Relaxed structures from a DFT study of Nb on Al's site at the 1/2⟨110⟩ edge dislocation in Al (Fm-3m)

They can include metastable forms and reference structures, such as a clean host or a free molecule. Learned potentials proposed many of the starting structures, and made any amorphous part.

The defect in the dipole's cell (Al743Nb), relaxed in PBEsol with the first 502 atoms held:
744
Lattice="44.2214 0 0 0.0733 27.8419 2.4589 0 0 9.8355" pbc="T T T"
Al 5.705 1.381 0.748
Al 17.616 1.38 0.744
Al 8.663 1.494 0.717
Al 11.652 1.538 0.703
Al 14.649 1.497 0.713
Al 35.269 0.74 0.849
Al 29.39 0.795 0.841
Al 38.201 0.826 0.834
Al 26.454 0.918 0.82
Al 41.128 0.952 0.814
Al 23.516 1.069 0.798
Al 44.054 1.094 0.795
Al 2.763 1.239 0.775
Al 20.571 1.227 0.774
Al 29.549 7.71 0.784
Al 26.724 7.805 0.781
Al 23.913 7.932 0.781
Al 43.688 7.966 0.775
Al 2.254 8.104 0.787
Al 21.132 8.079 0.795
Al 18.395 8.247 0.841
Al 4.997 8.258 0.827
Al 32.329 0.727 0.852
Al 7.69 8.405 0.917
Al 15.707 8.394 0.939
Al 10.361 8.413 1.019
Al 13.035 8.398 1.031
Al 7.086 3.719 1.524
Al 16.238 3.718 1.517
Al 10.112 3.793 1.476
Al 13.195 3.79 1.47
Al 33.798 3.027 1.644
Al 27.994 3.139 1.628
Al 30.898 3.052 1.641
Al 36.697 3.073 1.636
Al 39.597 3.172 1.621
Al 25.085 3.265 1.61
Al 42.499 3.298 1.605
Al 1.188 3.435 1.587
Al 22.164 3.411 1.589
Al 4.118 3.578 1.564
Al 19.221 3.568 1.561
Al 25.406 10.202 1.598
Al 22.637 10.352 1.61
Al 3.505 10.539 1.625
Al 19.889 10.521 1.634
Al 22.864 17.443 1.628
Al 20.097 17.596 1.641
Al 6.101 17.719 1.649
Al 17.312 17.719 1.646
Al 8.904 17.8 1.65
Al 11.71 17.828 1.65
Al 14.514 17.8 1.649
Al 6.241 10.697 1.658
Al 17.155 10.689 1.668
Al 8.977 10.79 1.696
Al 11.7 10.8 1.716
Al 14.421 10.78 1.704
Al 11.655 6.036 2.095
Al 8.524 6.027 2.199
Al 14.783 6.018 2.173
Al 5.454 5.922 2.335
Al 17.883 5.912 2.322
Al 32.364 5.342 2.441
Al 29.497 5.393 2.436
Al 35.23 5.352 2.439
Al 38.097 5.42 2.431
Al 26.625 5.492 2.425
Al 40.967 5.527 2.42
Al 23.745 5.62 2.411
Al 43.842 5.652 2.407
Al 2.512 5.784 2.388
Al 20.845 5.761 2.386
Al 24.095 12.63 2.425
Al 21.346 12.799 2.448
Al 24.37 19.717 2.442
Al 1.468 26.739 2.443
Al 22.008 26.727 2.445
Al 4.394 26.88 2.424
Al 19.069 26.879 2.423
Al 7.321 27.003 2.404
Al 16.133 27.007 2.401
Al 4.802 12.976 2.467
Al 18.598 12.964 2.473
Al 7.563 13.094 2.491
Al 10.326 13.146 2.512
Al 13.083 13.143 2.515
Al 15.841 13.085 2.497
Al 21.592 19.866 2.459
Al 4.633 19.992 2.464
Al 18.784 19.995 2.46
Al 7.463 20.091 2.46
Al 10.297 20.148 2.455
Al 13.13 20.15 2.454
Al 15.961 20.096 2.456
Al 27.911 26.417 2.5
Al 24.955 26.569 2.469
Al 42.76 26.595 2.463
Al 22.045 1.147 3.245
Al 1.297 1.166 3.244
Al 4.233 1.311 3.221
Al 19.095 1.305 3.219
Al 7.181 1.444 3.191
Al 16.135 1.446 3.186
Al 10.153 1.526 3.166
Al 13.155 1.528 3.164
Al 28.135 7.753 3.241
Al 25.316 7.866 3.239
Al 0.865 8.034 3.237
Al 22.517 8.003 3.244
Al 33.799 0.723 3.311
Al 30.859 0.752 3.307
Al 36.736 0.776 3.302
Al 27.922 0.852 3.29
Al 39.665 0.886 3.283
Al 24.986 0.992 3.268
Al 42.591 1.023 3.263
Al 3.632 8.179 3.261
Al 19.757 8.16 3.271
Al 6.349 8.34 3.325
Al 17.047 8.333 3.343
Al 22.78 15.08 3.26
Al 20.027 15.244 3.281
Al 6.145 15.385 3.292
Al 17.263 15.379 3.293
Al 8.927 15.467 3.3
Al 11.709 15.494 3.305
Al 14.488 15.464 3.302
Al 26.151 21.96 3.344
Al 23.22 22.108 3.301
Al 3.112 22.243 3.283
Al 20.329 22.245 3.282
Al 5.983 22.359 3.272
Al 8.851 22.444 3.263
Al 14.583 22.448 3.261
Al 17.453 22.364 3.269
Al 11.717 22.477 3.258
Al 9.027 8.428 3.433
Al 11.697 8.394 3.499
Al 14.37 8.41 3.452
Al 11.652 3.796 3.923
Al 2.65 3.506 4.036
Al 20.697 3.488 4.035
Al 17.735 3.647 4
Al 5.596 3.651 4.005
Al 8.59 3.769 3.958
Al 14.726 3.768 3.95
Al 32.348 3.03 4.102
Al 35.247 3.042 4.1
Al 29.447 3.089 4.094
Al 38.147 3.118 4.088
Al 26.541 3.199 4.078
Al 41.047 3.233 4.072
Al 23.627 3.337 4.059
Al 43.952 3.366 4.055
Al 26.798 10.138 4.054
Al 24.019 10.274 4.062
Al 21.261 10.434 4.079
Al 2.13 10.458 4.072
Al 4.874 10.62 4.099
Al 18.521 10.609 4.109
Al 15.787 10.747 4.146
Al 7.609 10.757 4.136
Al 24.239 17.359 4.075
Al 21.483 17.522 4.095
Al 4.702 17.663 4.107
Al 18.706 17.662 4.103
Al 7.502 17.765 4.108
Al 10.307 17.821 4.109
Al 13.113 17.821 4.108
Al 15.914 17.766 4.107
Al 24.828 24.307 4.126
Al 1.567 24.467 4.101
Al 21.895 24.46 4.102
Al 4.472 24.598 4.084
Al 18.979 24.6 4.082
Al 7.372 24.71 4.068
Al 16.072 24.715 4.065
Al 10.271 24.779 4.057
Al 13.17 24.782 4.056
Al 10.341 10.801 4.169
Al 13.059 10.794 4.173
Al 10.096 6.039 4.586
Al 13.213 6.032 4.57
Al 6.968 5.985 4.738
Al 16.353 5.978 4.715
Al 19.376 5.836 4.822
Al 3.973 5.853 4.828
Al 11.724 27.094 4.846
Al 33.797 5.339 4.899
Al 28.062 5.438 4.89
Al 30.931 5.361 4.898
Al 36.663 5.38 4.894
Al 39.532 5.47 4.885
Al 25.187 5.554 4.878
Al 42.403 5.588 4.873
Al 1.063 5.718 4.858
Al 22.299 5.689 4.859
Al 25.473 12.552 4.875
Al 22.72 12.714 4.894
Al 3.424 12.899 4.914
Al 19.973 12.884 4.919
Al 6.181 13.042 4.938
Al 17.221 13.032 4.944
Al 22.986 19.793 4.912
Al 20.191 19.933 4.919
Al 6.047 20.046 4.921
Al 17.374 20.05 4.917
Al 8.88 20.126 4.916
Al 14.546 20.129 4.914
Al 11.713 20.156 4.913
Al 26.432 26.49 4.943
Al 23.481 26.648 4.915
Al 44.226 26.667 4.911
Al 2.931 26.811 4.892
Al 20.538 26.804 4.893
Al 5.857 26.946 4.872
Al 17.601 26.947 4.871
Al 8.787 27.05 4.854
Al 14.664 27.054 4.852
Al 8.945 13.128 4.961
Al 14.462 13.121 4.967
Al 11.705 13.151 4.976
Al 29.393 26.355 4.975
Al 8.663 1.494 5.635
Al 11.652 1.538 5.621
Al 14.649 1.497 5.631
Al 26.454 0.919 5.738
Al 41.128 0.952 5.732
Al 23.516 1.069 5.716
Al 44.054 1.094 5.713
Al 2.763 1.239 5.692
Al 20.571 1.227 5.692
Al 5.705 1.381 5.666
Al 17.616 1.38 5.662
Al 29.549 7.71 5.702
Al 26.724 7.805 5.698
Al 23.913 7.932 5.698
Al 43.688 7.966 5.693
Al 2.254 8.104 5.704
Al 21.132 8.079 5.712
Al 4.997 8.258 5.745
Al 24.154 14.994 5.707
Al 21.405 15.164 5.73
Al 4.758 15.325 5.746
Al 18.647 15.317 5.747
Al 21.772 22.178 5.749
Al 4.548 22.304 5.736
Al 18.89 22.308 5.734
Al 7.418 22.407 5.726
Al 16.018 22.412 5.723
Al 10.284 22.468 5.719
Al 13.15 22.47 5.718
Al 32.329 0.727 5.77
Al 35.269 0.74 5.767
Al 29.39 0.795 5.759
Al 38.201 0.826 5.752
Al 18.395 8.247 5.759
Al 7.69 8.405 5.835
Al 7.536 15.433 5.756
Al 15.876 15.428 5.757
Al 10.318 15.488 5.762
Al 13.099 15.486 5.763
Al 24.678 22.036 5.776
Al 10.361 8.413 5.937
Al 13.035 8.397 5.948
Al 15.707 8.394 5.856
Al 7.086 3.719 6.442
Al 16.238 3.718 6.435
Al 10.112 3.792 6.393
Al 13.195 3.789 6.388
Al 27.994 3.139 6.546
Al 39.597 3.172 6.539
Al 25.085 3.265 6.528
Al 42.499 3.298 6.522
Al 1.188 3.435 6.505
Al 22.164 3.411 6.507
Al 4.118 3.578 6.481
Al 19.221 3.568 6.479
Al 25.406 10.202 6.516
Al 22.637 10.352 6.528
Al 3.505 10.539 6.543
Al 22.864 17.443 6.545
Al 20.435 24.532 6.55
Al 5.922 24.658 6.534
Al 17.525 24.662 6.532
Al 8.822 24.752 6.52
Al 11.72 24.79 6.514
Al 14.621 24.756 6.518
Al 33.798 3.027 6.561
Al 30.898 3.052 6.558
Al 36.697 3.073 6.554
Al 19.889 10.521 6.552
Al 6.241 10.697 6.576
Al 17.155 10.689 6.586
Al 8.977 10.79 6.614
Al 11.7 10.8 6.634
Al 14.421 10.78 6.622
Al 20.097 17.596 6.559
Al 6.101 17.719 6.567
Al 17.312 17.719 6.564
Al 8.904 17.8 6.567
Al 11.71 17.828 6.567
Al 14.514 17.8 6.566
Al 26.307 24.227 6.601
Al 23.359 24.385 6.572
Al 3.02 24.534 6.551
Al 11.655 6.036 7.013
Al 8.525 6.027 7.116
Al 14.782 6.018 7.09
Al 17.883 5.912 7.24
Al 38.097 5.42 7.349
Al 26.625 5.492 7.343
Al 40.967 5.527 7.338
Al 23.745 5.62 7.328
Al 43.842 5.652 7.325
Al 2.512 5.784 7.306
Al 20.845 5.761 7.304
Al 5.454 5.922 7.253
Al 24.095 12.63 7.343
Al 4.394 26.88 7.342
Al 19.069 26.879 7.341
Al 7.321 27.003 7.321
Al 16.133 27.007 7.319
Al 10.255 27.081 7.307
Al 13.195 27.084 7.307
Al 32.364 5.342 7.358
Al 29.497 5.393 7.354
Al 35.23 5.352 7.356
Al 21.346 12.799 7.365
Al 4.802 12.976 7.385
Al 18.598 12.964 7.391
Al 7.563 13.094 7.408
Al 10.326 13.146 7.43
Al 13.083 13.143 7.433
Al 15.841 13.085 7.415
Al 24.37 19.717 7.36
Al 21.592 19.866 7.376
Al 4.633 19.992 7.382
Al 18.784 19.995 7.377
Al 7.463 20.091 7.377
Al 10.297 20.148 7.373
Al 13.13 20.15 7.372
Al 15.961 20.096 7.374
Al 27.911 26.417 7.418
Al 24.955 26.569 7.387
Al 42.76 26.595 7.38
Al 1.468 26.739 7.361
Al 22.008 26.727 7.363
Al 4.233 1.311 8.139
Al 19.095 1.305 8.136
Al 7.181 1.444 8.108
Al 16.135 1.446 8.104
Al 10.153 1.526 8.083
Al 13.154 1.528 8.081
Al 33.799 0.723 8.229
Al 30.859 0.752 8.224
Al 36.736 0.776 8.219
Al 27.922 0.852 8.207
Al 39.665 0.886 8.2
Al 24.986 0.992 8.185
Al 42.591 1.023 8.18
Al 22.045 1.147 8.163
Al 1.297 1.166 8.161
Al 28.135 7.753 8.158
Al 25.316 7.866 8.156
Al 0.865 8.034 8.155
Al 22.518 8.003 8.161
Al 3.632 8.179 8.178
Al 19.757 8.159 8.188
Al 6.349 8.34 8.242
Al 22.78 15.08 8.178
Al 20.027 15.244 8.198
Al 6.145 15.385 8.21
Al 17.263 15.379 8.211
Al 8.927 15.467 8.218
Al 11.709 15.494 8.223
Al 14.488 15.464 8.22
Al 23.22 22.108 8.219
Al 3.112 22.243 8.201
Al 20.329 22.245 8.2
Al 5.983 22.359 8.19
Al 8.851 22.444 8.18
Al 14.583 22.448 8.178
Al 17.453 22.364 8.187
Al 11.717 22.477 8.176
Al 17.047 8.334 8.26
Al 26.151 21.96 8.262
Al 9.026 8.428 8.35
Al 11.697 8.394 8.416
Al 14.37 8.41 8.369
Al 11.652 3.796 8.841
Al 17.735 3.647 8.917
Al 5.597 3.651 8.922
Al 8.59 3.769 8.875
Al 14.726 3.768 8.867
Al 32.348 3.03 9.02
Al 35.247 3.042 9.017
Al 29.447 3.089 9.011
Al 38.147 3.118 9.005
Al 26.541 3.199 8.996
Al 41.047 3.233 8.989
Al 23.627 3.337 8.976
Al 43.952 3.366 8.972
Al 2.649 3.506 8.953
Al 20.697 3.488 8.953
Al 26.798 10.138 8.971
Al 24.019 10.274 8.979
Al 21.261 10.434 8.996
Al 2.13 10.458 8.99
Al 4.874 10.62 9.017
Al 18.522 10.609 9.026
Al 24.239 17.359 8.993
Al 21.483 17.522 9.012
Al 4.702 17.663 9.024
Al 18.706 17.662 9.021
Al 7.502 17.765 9.025
Al 10.307 17.821 9.026
Al 13.113 17.821 9.025
Al 15.914 17.766 9.024
Al 24.828 24.307 9.044
Al 1.567 24.467 9.018
Al 21.895 24.46 9.019
Al 4.472 24.598 9.001
Al 18.979 24.6 8.999
Al 7.372 24.71 8.985
Al 16.072 24.715 8.983
Al 10.271 24.779 8.975
Al 13.17 24.782 8.974
Al 15.787 10.747 9.063
Al 7.609 10.757 9.053
Al 10.341 10.801 9.086
Al 13.059 10.794 9.09
Al 10.095 6.039 9.503
Al 13.213 6.032 9.488
Al 16.352 5.978 9.631
Al 19.376 5.836 9.739
Al 3.973 5.853 9.745
Al 6.968 5.985 9.654
Al 33.797 5.339 9.816
Al 28.062 5.438 9.807
Al 30.931 5.361 9.815
Al 36.663 5.38 9.811
Al 39.532 5.47 9.802
Al 25.187 5.554 9.795
Al 42.403 5.588 9.79
Al 1.063 5.718 9.775
Al 22.299 5.689 9.777
Al 25.473 12.552 9.792
Al 22.72 12.714 9.812
Al 3.424 12.899 9.832
Al 19.973 12.884 9.837
Al 22.986 19.793 9.829
Al 20.191 19.933 9.836
Al 6.047 20.046 9.838
Al 17.374 20.05 9.834
Al 8.88 20.126 9.833
Al 14.546 20.129 9.831
Al 11.713 20.156 9.83
Al 23.481 26.648 9.833
Al 44.226 26.667 9.828
Al 2.931 26.811 9.81
Al 20.538 26.804 9.81
Al 5.857 26.946 9.79
Al 17.601 26.948 9.788
Al 8.787 27.05 9.771
Al 11.724 27.094 9.764
Al 14.664 27.054 9.77
Al 6.181 13.042 9.855
Al 17.221 13.032 9.861
Al 8.945 13.128 9.878
Al 14.462 13.122 9.884
Al 11.705 13.151 9.893
Al 29.393 26.355 9.893
Al 26.432 26.49 9.86
Al 24.154 14.994 10.624
Al 21.405 15.164 10.648
Al 7.418 22.407 10.643
Al 16.018 22.412 10.64
Al 10.284 22.468 10.636
Al 13.15 22.47 10.635
Al 4.758 15.325 10.664
Al 18.647 15.317 10.664
Al 7.536 15.433 10.673
Al 15.876 15.428 10.674
Al 10.318 15.488 10.68
Al 13.099 15.486 10.681
Al 24.677 22.036 10.693
Al 21.772 22.178 10.667
Al 4.548 22.304 10.654
Al 18.89 22.308 10.651
Al 17.525 24.662 11.449
Al 8.822 24.751 11.437
Al 11.72 24.79 11.431
Al 14.621 24.756 11.435
Al 26.307 24.227 11.519
Al 23.359 24.385 11.489
Al 3.02 24.534 11.468
Al 20.435 24.532 11.468
Al 5.922 24.658 11.452
Al 10.255 27.081 12.225
Al 13.195 27.084 12.224
Al 32.383 7.664 0.788
Al 35.218 7.673 0.79
Al 38.045 7.737 0.785
Al 40.873 7.842 0.778
Al 31.063 17.027 1.54
Al 33.768 17.004 1.543
Al 30.993 10.004 1.593
Al 33.802 9.991 1.596
Al 28.194 10.081 1.593
Al 36.603 10.055 1.595
Al 39.401 10.119 1.597
Al 42.197 10.235 1.598
Al 0.75 10.382 1.606
Al 28.331 17.104 1.57
Nb 36.493 17.061 1.566
Al 39.239 17.153 1.594
Al 25.604 17.269 1.603
Al 41.984 17.306 1.625
Al 0.527 17.456 1.64
Al 3.306 17.599 1.646
Al 32.431 19.429 2.207
Al 29.769 19.41 2.274
Al 35.088 19.357 2.268
Al 32.393 12.313 2.406
Al 29.621 12.369 2.406
Al 35.184 12.363 2.406
Al 37.97 12.43 2.416
Al 26.853 12.48 2.411
Al 40.755 12.504 2.427
Al 43.513 12.656 2.434
Al 2.047 12.82 2.447
Al 37.776 19.421 2.359
Al 27.088 19.544 2.386
Al 40.477 19.589 2.416
Al 43.241 19.727 2.454
Al 1.817 19.866 2.465
Al 30.888 26.304 2.529
Al 33.896 26.272 2.531
Al 36.868 26.329 2.514
Al 39.821 26.455 2.484
Al 30.965 7.677 3.244
Al 33.799 7.658 3.248
Al 36.632 7.699 3.243
Al 39.463 7.781 3.24
Al 42.284 7.901 3.233
Al 33.761 14.639 3.206
Al 31.017 14.669 3.206
Al 36.549 14.736 3.19
Al 28.272 14.763 3.216
Al 39.341 14.78 3.243
Al 25.522 14.909 3.236
Al 42.085 14.931 3.263
Al 0.61 15.101 3.271
Al 3.373 15.256 3.282
Al 41.559 21.98 3.317
Al 0.239 22.11 3.295
Al 38.603 21.845 3.38
Al 35.531 21.737 3.533
Al 29.214 21.822 3.47
Al 32.359 21.788 3.599
Al 35.203 9.996 4.05
Al 38.004 10.062 4.05
Al 32.419 16.992 3.999
Al 35.133 17.019 3.99
Al 29.701 17.054 4.01
Al 37.874 17.084 4.016
Al 26.97 17.183 4.047
Al 29.59 10.034 4.054
Al 32.395 9.986 4.056
Al 40.805 10.169 4.058
Al 43.59 10.305 4.063
Al 40.607 17.205 4.068
Al 43.361 17.38 4.089
Al 1.913 17.529 4.104
Al 39.941 24.189 4.141
Al 42.88 24.328 4.116
Al 30.821 24.039 4.215
Al 33.927 24.005 4.223
Al 27.798 24.147 4.164
Al 36.961 24.053 4.184
Al 31.108 19.406 4.685
Al 33.775 19.405 4.68
Al 36.444 19.39 4.831
Al 28.437 19.46 4.793
Al 31.002 12.331 4.868
Al 33.786 12.307 4.865
Al 36.577 12.348 4.857
Al 28.232 12.417 4.868
Al 39.367 12.439 4.878
Al 42.138 12.576 4.893
Al 0.673 12.737 4.899
Al 39.116 19.495 4.859
Al 25.736 19.634 4.88
Al 41.848 19.649 4.894
Al 0.411 19.797 4.92
Al 3.222 19.931 4.925
Al 41.294 26.525 4.931
Al 32.391 26.274 4.99
Al 35.386 26.297 4.985
Al 38.346 26.391 4.956
Al 35.164 14.665 5.624
Al 37.94 14.733 5.643
Al 32.383 7.661 5.706
Al 35.216 7.673 5.706
Al 38.048 7.736 5.702
Al 40.874 7.838 5.695
Al 29.651 14.713 5.669
Al 32.401 14.654 5.663
Al 26.897 14.83 5.684
Al 40.704 14.857 5.713
Al 43.452 15.019 5.726
Al 1.991 15.178 5.735
Al 1.68 22.178 5.746
Al 40.097 21.916 5.786
Al 43.018 22.045 5.757
Al 37.064 21.804 5.942
Al 27.663 21.883 5.853
Al 30.804 21.788 6.016
Al 33.944 21.764 6.05
Al 30.993 10.004 6.515
Al 33.8 9.984 6.516
Al 36.604 10.025 6.511
Al 28.193 10.082 6.514
Al 39.404 10.109 6.516
Al 42.198 10.235 6.519
Al 0.752 10.381 6.526
Al 31.067 17.027 6.459
Al 33.781 17.003 6.454
Al 36.513 17.023 6.482
Al 28.334 17.106 6.488
Al 39.249 17.145 6.519
Al 25.605 17.272 6.521
Al 41.985 17.301 6.541
Al 0.526 17.454 6.557
Al 3.305 17.598 6.564
Al 29.306 24.076 6.649
Al 38.46 24.125 6.615
Al 41.419 24.262 6.582
Al 0.118 24.398 6.564
Al 32.374 24.015 6.687
Al 35.447 24.025 6.671
Al 32.431 19.423 7.111
Al 29.768 19.411 7.195
Al 35.105 19.368 7.217
Al 32.403 12.321 7.324
Al 35.185 12.323 7.313
Al 29.623 12.375 7.326
Al 37.968 12.389 7.319
Al 26.852 12.48 7.329
Al 40.744 12.513 7.344
Al 37.791 19.435 7.32
Al 27.091 19.546 7.304
Al 40.5 19.593 7.334
Al 43.51 12.663 7.354
Al 2.047 12.82 7.364
Al 43.248 19.732 7.37
Al 1.819 19.865 7.384
Al 30.887 26.304 7.444
Al 33.888 26.275 7.45
Al 36.869 26.334 7.429
Al 39.824 26.457 7.4
Al 31.046 14.689 8.124
Al 33.804 14.662 8.116
Al 36.552 14.677 8.08
Al 28.28 14.766 8.135
Al 30.966 7.678 8.163
Al 33.8 7.661 8.167
Al 36.632 7.696 8.164
Al 39.461 7.785 8.159
Al 42.283 7.901 8.153
Al 39.3 14.796 8.152
Al 25.525 14.908 8.153
Al 42.059 14.949 8.18
Al 0.603 15.101 8.191
Al 3.371 15.255 8.2
Al 41.575 21.992 8.226
Al 0.246 22.116 8.209
Al 38.626 21.873 8.291
Al 29.217 21.821 8.393
Al 32.372 21.778 8.524
Al 35.504 21.774 8.463
Al 32.425 17.033 8.91
Al 35.142 16.999 8.942
Al 29.703 17.055 8.934
Al 29.594 10.038 8.971
Al 32.398 9.992 8.974
Al 35.204 10.003 8.974
Al 38.001 10.069 8.975
Al 40.8 10.174 8.976
Al 43.586 10.308 8.979
Al 37.88 17.072 8.977
Al 26.97 17.18 8.962
Al 40.61 17.244 8.99
Al 43.361 17.379 9.013
Al 1.913 17.528 9.019
Al 42.884 24.333 9.031
Al 30.829 24.035 9.133
Al 33.92 24.013 9.146
Al 27.797 24.147 9.079
Al 36.965 24.059 9.097
Al 39.95 24.2 9.057
Al 31.08 19.423 9.602
Al 33.738 19.432 9.574
Al 36.446 19.356 9.708
Al 28.423 19.461 9.715
Al 31.016 12.342 9.779
Al 33.794 12.319 9.782
Al 28.238 12.422 9.783
Al 36.576 12.393 9.784
Al 39.354 12.454 9.798
Al 42.124 12.587 9.803
Al 0.667 12.741 9.816
Al 39.15 19.542 9.768
Al 25.731 19.632 9.796
Al 41.873 19.673 9.816
Al 0.419 19.798 9.839
Al 3.225 19.93 9.842
Al 32.384 26.279 9.909
Al 35.386 26.291 9.905
Al 38.347 26.39 9.875
Al 41.298 26.528 9.851
Al 29.657 14.718 10.584
Al 32.416 14.662 10.579
Al 35.175 14.704 10.584
Al 26.898 14.829 10.601
Al 37.927 14.774 10.604
Al 40.688 14.865 10.631
Al 43.447 15.024 10.643
Al 1.99 15.178 10.654
Al 40.117 21.934 10.714
Al 43.022 22.054 10.676
Al 1.678 22.177 10.665
Al 37.105 21.777 10.801
Al 27.658 21.887 10.771
Al 30.795 21.795 10.939
Al 33.947 21.758 10.98
Al 38.458 24.111 11.538
Al 41.419 24.263 11.506
Al 0.116 24.398 11.485
Al 32.374 24.018 11.605
Al 35.463 23.999 11.582
Al 29.302 24.081 11.564
